We ran r2SCAN on V6GaGe (Pm-3) and found that its nearest-neighbour V–V distance is 2.37 Å, its minimum vanadium–germanium bond distance d<sub>min</sub> is 2.66 Å and its minimum vanadium–gallium bond distance d<sub>min</sub> is 2.67 Å.

We ran r2SCAN+rVV10 on Li<sub>2</sub>AgBiI<sub>6</sub> (R3) and found that its minimum lithium–iodine bond distance d<sub>min</sub> is 2.92 Å, its minimum silver–iodine bond distance d<sub>min</sub> is 2.94 Å and its minimum bismuth–iodine bond distance d<sub>min</sub> is 3.08 Å.

We ran r2SCAN on Sc<sub>6</sub>AlSn<sub>2</sub> (P-62m) and found that its minimum scandium–aluminum bond distance d<sub>min</sub> is 2.80 Å and its minimum scandium–tin bond distance d<sub>min</sub> is 2.95 Å.

When CeAg3I2Br6 (C2/m, no. 12) is calculated with r2SCAN+rVV10, the minimum silver–iodine bond distance d<sub>min</sub> is 2.80 Å and the minimum cerium–bromine bond distance d<sub>min</sub> is 2.80 Å.

When TaRu2P (Cmcm) is calculated with r2SCAN, the minimum ruthenium–phosphorus bond distance d<sub>min</sub> is 2.31 Å and the minimum tantalum–phosphorus bond distance d<sub>min</sub> is 2.56 Å.

We ran r2SCAN on Ba<sub>2</sub>VO<sub>3</sub>(PO<sub>4</sub>) (Cm) and found that its minimum phosphorus–oxygen bond distance d<sub>min</sub> is 1.52 Å, its minimum vanadium–oxygen bond distance d<sub>min</sub> is 1.67 Å and its minimum barium–oxygen bond distance d<sub>min</sub> is 2.64 Å.

We ran r2SCAN+rVV10 on C<sub>3</sub>H<sub>16</sub>N<sub>6</sub>O<sub>2</sub>S<sub>3</sub> (C2/c) and found that its minimum hydrogen–oxygen bond distance d<sub>min</sub> is 0.98 Å, its minimum hydrogen–nitrogen bond distance d<sub>min</sub> is 1.01 Å, its minimum carbon–nitrogen bond distance d<sub>min</sub> is 1.33 Å and its minimum carbon–sulfur bond distance d<sub>min</sub> is 1.72 Å.

When Ba<sub>2</sub>Sr<sub>8</sub>Ni (P-1) is calculated with r2SCAN, the minimum strontium–nickel bond distance d<sub>min</sub> is 2.94 Å, the nearest-neighbour Sr–Sr distance is 4.14 Å and the minimum barium–strontium bond distance d<sub>min</sub> is 4.35 Å.

We ran r2SCAN+rVV10 on C<sub>7</sub>H<sub>14</sub>AgF<sub>3</sub>O<sub>3</sub>S<sub>4</sub>Si (P2<sub>1</sub>) and found that its minimum hydrogen–carbon bond distance d<sub>min</sub> is 1.09 Å, its minimum carbon–fluorine bond distance d<sub>min</sub> is 1.34 Å, its minimum oxygen–sulfur bond distance d<sub>min</sub> is 1.44 Å, its minimum carbon–sulfur bond distance d<sub>min</sub> is 1.80 Å, its minimum silicon–carbon bond distance d<sub>min</sub> is 1.85 Å and its minimum silver–sulfur bond distance d<sub>min</sub> is 2.49 Å.

We ran r2SCAN+rVV10 on Ba3CeTh2As6 (C2/m) and found that its minimum cerium–arsenic bond distance d<sub>min</sub> is 2.97 Å, its minimum thorium–arsenic bond distance d<sub>min</sub> is 3.00 Å and its minimum barium–arsenic bond distance d<sub>min</sub> is 3.32 Å.

When Sr<sub>4</sub>AgZn<sub>3</sub> (Pmm2) is calculated with r2SCAN, the nearest-neighbour Zn–Zn distance is 2.63 Å, the minimum silver–zinc bond distance d<sub>min</sub> is 2.69 Å, the minimum strontium–zinc bond distance d<sub>min</sub> is 3.28 Å and the minimum strontium–silver bond distance d<sub>min</sub> is 3.35 Å.

We ran r2SCAN+rVV10 on C<sub>2</sub>H<sub>10</sub>As<sub>2</sub>N<sub>2</sub>O<sub>4</sub> (C2/c) and found that its minimum hydrogen–nitrogen bond distance d<sub>min</sub> is 1.04 Å, its minimum carbon–hydrogen bond distance d<sub>min</sub> is 1.09 Å, its minimum hydrogen–oxygen bond distance d<sub>min</sub> is 1.64 Å and its minimum arsenic–oxygen bond distance d<sub>min</sub> is 1.72 Å.

We ran r2SCAN on Nb<sub>7</sub>O<sub>13</sub> (P-1) and found that its minimum niobium–oxygen bond distance d<sub>min</sub> is 1.86 Å.

When SrMgAu<sub>4</sub>Al<sub>2</sub> (R-3m) is calculated with r2SCAN, the minimum gold–aluminum bond distance d<sub>min</sub> is 2.67 Å, the minimum magnesium–gold bond distance d<sub>min</sub> is 2.69 Å and the minimum strontium–gold bond distance d<sub>min</sub> is 3.25 Å.

We ran r2SCAN+rVV10 on RbAg<sub>2</sub>SbSe<sub>4</sub> (I-42m) and found that its minimum antimony–selenium bond distance d<sub>min</sub> is 2.50 Å, its minimum silver–selenium bond distance d<sub>min</sub> is 2.71 Å and its minimum rubidium–selenium bond distance d<sub>min</sub> is 3.37 Å.

When Na<sub>3</sub>Tl<sub>3</sub>PuBr<sub>8</sub> (R-3m) is calculated with r2SCAN+U, the minimum sodium–bromine bond distance d<sub>min</sub> is 3.00 Å, the minimum plutonium–bromine bond distance d<sub>min</sub> is 3.02 Å and the minimum thallium–bromine bond distance d<sub>min</sub> is 3.34 Å.

When Tl<sub>6</sub>MoBr<sub>12</sub> (P-1) is calculated with r2SCAN+rVV10, the minimum molybdenum–bromine bond distance d<sub>min</sub> is 2.53 Å and the minimum thallium–bromine bond distance d<sub>min</sub> is 2.86 Å.

We ran r2SCAN+rVV10 on K<sub>2</sub>Pu<sub>2</sub>HfTe<sub>6</sub> (C2/m) and found that its minimum hafnium–tellurium bond distance d<sub>min</sub> is 2.91 Å, its minimum plutonium–tellurium bond distance d<sub>min</sub> is 3.13 Å and its minimum potassium–tellurium bond distance d<sub>min</sub> is 3.47 Å.

We ran r2SCAN+rVV10 on Rb<sub>2</sub>AgSbCl<sub>6</sub> (P2<sub>1</sub>/c) and found that its minimum antimony–chlorine bond distance d<sub>min</sub> is 2.65 Å, its minimum silver–chlorine bond distance d<sub>min</sub> is 2.69 Å and its minimum rubidium–chlorine bond distance d<sub>min</sub> is 3.29 Å.

We ran r2SCAN+rVV10 on SrYbI<sub>4</sub> (P2/m) and found that its minimum ytterbium–iodine bond distance d<sub>min</sub> is 3.12 Å and its minimum strontium–iodine bond distance d<sub>min</sub> is 3.25 Å.

We ran r2SCAN on NiPt<sub>6</sub>Si<sub>2</sub> (C2/m) and found that its minimum platinum–silicon bond distance d<sub>min</sub> is 2.45 Å and its minimum nickel–silicon bond distance d<sub>min</sub> is 2.52 Å.

When Fe4ZnGaC2 (P-6m2) is calculated with r2SCAN, the minimum iron–carbon bond distance d<sub>min</sub> is 1.90 Å, the minimum iron–gallium bond distance d<sub>min</sub> is 2.58 Å and the minimum iron–zinc bond distance d<sub>min</sub> is 2.64 Å.

When Fr<sub>3</sub>MoS<sub>4</sub> (Pmmn) is calculated with r2SCAN+rVV10, the minimum molybdenum–sulfur bond distance d<sub>min</sub> is 2.22 Å and the minimum francium–sulfur bond distance d<sub>min</sub> is 3.52 Å.

We ran r2SCAN+rVV10 on RbScBr<sub>3</sub> (P6<sub>3</sub>/mmc) and found that its minimum scandium–bromine bond distance d<sub>min</sub> is 2.73 Å and its minimum rubidium–bromine bond distance d<sub>min</sub> is 3.74 Å.